DFT results

formula, space group, method, colour CIELAB (L*), colour CIELAB (a*), colour CIELAB (b*), colour CIELAB (C*)
Sc5GeO5, C2/m, r²SCAN, 54, -1, -7, 7
Zr4Y3, P63/m, r²SCAN, 80, 2, -1, 2
SnZn3Rh4, P4/mmm, r²SCAN, 77, -1, 1, 2
GaIrRh6, P4/mmm, r²SCAN, 90, 0.00, 5, 5
Sr2Mg6Zn, C2/m, r²SCAN, 88, 1, 3, 3
PdNi3La2Ge4, P-4m2, r²SCAN, 74, -2, 7, 8
Rh5Ta2Ti, Pbam, r²SCAN, 78, 3, -2, 4
Hg4Pt, Im-3m, r²SCAN, 83, -3, 11, 12
Ir2RhW, Amm2, r²SCAN, 82, -1, -2, 2
La3Pt4Al7, C2/m, r²SCAN, 81, -1, 7, 7
MgHf4GaC2, P-6m2, r²SCAN, 71, 3, 3, 4
AlGa12Zn6, R-3, r²SCAN, 93, -1, 2, 2